{"compound": "Na2TlNbO4", "space_group": "I-42m", "system": "-1% biaxial strain in the (001) plane", "method": "MACE-MPA-0 (machine-learned potential)", "remark": "doubtful: it relaxed to a cell whose proportions differ from the given one's by over 8%", "strain energy [meV/atom]": 0.093, "average of the two in-plane principal stresses (tension taken as positive) [GPa]": -0.091}
{"compound": "GeS2 (germanium disulfide)", "space_group": "I-42d", "system": "(001) in-plane biaxial strain of +3%, no out-of-plane cell relaxation", "method": "DFT (PBEsol)", "lowest ω_opt(Γ) (< 0 if imaginary) [cm-1]": 84.13}
{"compound": "PdSnSb", "space_group": "F-43m", "method": "sX-LDA", "calculated Eg [eV]": 0.00}
{"compound": "HfZrO4 (HZO)", "space_group": "Pmn21", "system": "uniaxially strained by +1.5% along [100]", "method": "DFT (r2SCAN)", "mean atomic volume [Å3/atom]": 10.1}
{"compound": "La2Y2PSbBi2", "space_group": "P2/m", "method": "DFT (PBEsol)", "formation energy [eV/atom]": -1.16}
{"compound": "MgHfIrTl", "space_group": "F-43m", "system": "on the lattice of MgHfIrAl", "method": "PBEsol+D3(BJ)-ATM", "lowest ω_opt(Γ) (< 0 if imaginary) [cm-1]": 156.2, "average ε∞": 18.57, "direction-averaged n(0)": 4.310, "double refraction (ne − no)": 0.000}
{"compound": "W2ZrTiN4", "space_group": "P3m1", "method": "DFT (r2SCAN)", "bulk resistivity at room temperature [μΩ-cm]": 70.6}
{"compound": "MgNbVO2F8", "space_group": "Cm", "system": "uniaxially strained by +2.4% along [100]", "method": "r2SCAN+D3(BJ)", "a-axis length [Å]": 8.922, "length of lattice vector b [Å]": 6.531, "density [g/cc]": 3.022, "mean nearest-neighbour (NN) spacing [Å]": 1.816, "minimum distance from F to its nearest neighbors [Å]": 1.824, "longest F–neighbour distance in the first coordination sphere [Å]": 2.007}
{"compound": "Ti4LiAg", "space_group": "P4/mmm", "method": "hybrid DFT (HSE06)", "electronic DOS in a window of about ±0.2 eV centered on the Fermi energy [states/eV per atom]": 0.373}
{"compound": "Sc3AlN4", "space_group": "Pm-3m", "system": "at a pressure of 6 GPa", "method": "DFT (r2SCAN)", "calculated minimum direct band gap [eV]": 0.761}
{"compound": "La4Co2Zn2BC", "space_group": "I4/mmm", "method": "DFT (PBEsol)", "density [g/cc]": 6.613, "mean nearest-neighbour (NN) spacing [Å]": 2.424, "a-axis length [Å]": 7.503, "c-axis lattice parameter [Å]": 7.378, "average of the 2 shortest interatomic distances from the Co site [Å]": 1.845}
{"compound": "PbCdSTe", "space_group": "R3m", "method": "HISS", "effective mass of electrons [m₀]": 0.19}
{"compound": "HfVCS", "space_group": "P-6m2", "method": "PBEsol+DMFT", "calculated Eg [eV]": 0.00}
{"compound": "La2YScO6", "space_group": "P1", "method": "SG4", "effective mass of electrons [m₀]": 0.67}
{"compound": "PdIn2", "space_group": "I4/mcm", "method": "HSE12s", "remark": "doubtful", "electronic DOS in a window of about ±0.2 eV centered on the Fermi energy [states/eV per atom]": 0.331}
{"compound": "CuO (cupric oxide)", "space_group": "P3221", "method": "rVV10", "electronic DOS in a window of about ±0.4 eV centered on the Fermi energy [states/eV per atom]": 0.731, "maximum zone-centre vibrational frequency of the computational cell [cm-1]": 440.2}